Computed values

formula  symmetry  case  theory  remark  highest zone-center phonon [cm⁻¹]
TeS₂  R3̄m, no. 166  (0001)-plane biaxial strain: -3%  PET-OMAD-S+D3(BJ) (machine-learned potential)  doubtful: it relaxed to a cell whose proportions differ from the given one's by over 8%; without LO-TO splitting  325
Ta4Nb  R-3m  -  DFT-PBEsol  without LO-TO splitting  179